First-principles data

Task: estimate the DFT-LDA result for ScFeCl6 [R3].
Answer: formation energy -1.68 eV per atom

Q: What does r2SCAN meta-GGA give for the (11-20) face of GeSi4C [P3m1] (5.4 Å thin film)?
A: The work function is 4.75 eV.

Task: estimate the DFT (PBE) result for a neutral Ta vacancy (site 1 of 2) in HfTiTa2Si8 [Pm] (24-atom cell).
Answer: density of states within about 0.4 eV of the Fermi level 0.267 states/eV per atom

Q: What does DFT (PBE) give for the (11-20) face of O3-NaCoO2 [R-3m] (8.8 Å thin film)?
A: The mean distance to the nearest neighbour is 2.003 Å, the distance between the film's outermost nuclei is 7.992 Å and the shortest distance between two atoms is 1.850 Å.

Q: What does DFT-LDA give for the (001) face of CuZr2 [I4/mmm] (22.1 Å thin film)?
A: The work function is 4.16 eV.

Q: What does r2SCAN meta-GGA give for substitutional Bi on the Sn site (Bi_Sn) (next to 4 Sn) in Sn2GeSi [P3m1] (x_Bi = 6.25%)?
A: The density of states within about 0.4 eV of the Fermi level is 0.169 states/eV per atom.

Task: estimate the SevenNet-0+D3(BJ) (machine-learned potential) result for YSc3In4Al4N12 [P3m1].
Answer: elastic constant C44 86.23 GPa, highest zone-centre vibration of the computed cell 652.9 cm⁻¹, energy of mixing from ScInAlN3 and YInAlN3 in the P3m1 structure 8.428 meV/atom, Poisson's ratio (Hill average) 0.311, longitudinal speed of sound in a polycrystal 6.878 km/s and transverse speed of sound in a polycrystal 3.605 km/s

Task: estimate the DFT (PBE) result for L10 PdPt.
Answer: shear modulus (Hill average) 58.03 GPa, Young's modulus (Hill average) 159.4 GPa, Poisson's ratio (Hill average) 0.374, longitudinal speed of sound in a polycrystal 4.206 km/s, transverse speed of sound in a polycrystal 1.889 km/s and elastic Debye temperature 255.0 K